DFT results

r²SCAN gives Ir2Th in #227 a spin polarization of the current (negative for minority spin) of 0.0 %.

GGA-PBEsol predicts that NaO9Os3 in #164 has a spin polarization of the current (negative for minority spin) of 0.0 %.

r2SCAN+rVV10 gives BiNbS2 in #187 a spin polarization of the current (negative for minority spin) of 0.0 %.

r²SCAN gives W2MoMn3B4 in Amm2 a spin polarization of the current (negative for minority spin) of 0.0 %, a min. plasma freq. over all directions of 2.09 eV, a maximum directional plasma frequency ωp,max of 2.49 eV, a ρλ product of 27.0 10⁻¹⁶ Ω m², a best-axis resistivity scaling figure of merit ρ0 × λ of 23.1 10⁻¹⁶ Ω m² and a product of bulk resistivity and mean free path along the least favourable axis of 30.1 10⁻¹⁶ Ω m².

r²SCAN predicts that Y2SnTe in R-3m has a spin polarization of the current (negative for minority spin) of 0.0 %.

r²SCAN gives CGaLu in #63 a spin polarization of the current (negative for minority spin) of 0.0 %.

r²SCAN gives Al2Pt5Y in #139 a spin polarization of the current (negative for minority spin) of 0.0 %, a min. plasma freq. over all directions of 4.13 eV, a maximum directional plasma frequency ωp,max of 4.27 eV, a ρλ product of 23.2 10⁻¹⁶ Ω m², a best-axis resistivity scaling figure of merit ρ0 × λ of 21.9 10⁻¹⁶ Ω m² and a product of bulk resistivity and mean free path along the least favourable axis of 23.9 10⁻¹⁶ Ω m².

r2SCAN+rVV10 gives Ti2InB2 in P-6m2 a spin polarization of the current (negative for minority spin) of 0.0 %, a Fermi velocity (RMS average) of 5.08 10⁵ m/s, a min. plasma freq. over all directions of 2.17 eV, a ρλ product of 19.0 10⁻¹⁶ Ω m², a best-axis resistivity scaling figure of merit ρ0 × λ of 14.9 10⁻¹⁶ Ω m² and a product of bulk resistivity and mean free path along the least favourable axis of 42.4 10⁻¹⁶ Ω m².

r²SCAN predicts that In2Zr in #141 has a spin polarization of the current (negative for minority spin) of 0.0 %, a min. plasma freq. over all directions of 3.17 eV, a maximum directional plasma frequency ωp,max of 3.59 eV, a ρλ product of 25.1 10⁻¹⁶ Ω m², a best-axis resistivity scaling figure of merit ρ0 × λ of 22.4 10⁻¹⁶ Ω m² and a product of bulk resistivity and mean free path along the least favourable axis of 33.2 10⁻¹⁶ Ω m².

r²SCAN gives Bi3Se4 in #166 a spin polarization of the current (negative for minority spin) of 0.0 %, a min. plasma freq. over all directions of 1.20 eV, a maximum directional plasma frequency ωp,max of 3.45 eV, a ρλ product of 34.0 10⁻¹⁶ Ω m², a best-axis resistivity scaling figure of merit ρ0 × λ of 24.9 10⁻¹⁶ Ω m² and a product of bulk resistivity and mean free path along the least favourable axis of 125.7 10⁻¹⁶ Ω m².

r2SCAN+rVV10 gives Ga4PtSi2Sr in #166 a spin polarization of the current (negative for minority spin) of 0.0 %, a Fermi velocity (RMS average) of 7.37 10⁵ m/s, a min. plasma freq. over all directions of 3.42 eV, a ρλ product of 24.6 10⁻¹⁶ Ω m², a best-axis resistivity scaling figure of merit ρ0 × λ of 21.4 10⁻¹⁶ Ω m² and a product of bulk resistivity and mean free path along the least favourable axis of 35.0 10⁻¹⁶ Ω m².

r2SCAN+rVV10 predicts that B3Mo2NiTi in #63 has a spin polarization of the current (negative for minority spin) of 0.0 %, a Fermi velocity (RMS average) of 3.32 10⁵ m/s, a min. plasma freq. over all directions of 3.39 eV, a ρλ product of 13.9 10⁻¹⁶ Ω m², a best-axis resistivity scaling figure of merit ρ0 × λ of 13.2 10⁻¹⁶ Ω m² and a product of bulk resistivity and mean free path along the least favourable axis of 15.2 10⁻¹⁶ Ω m².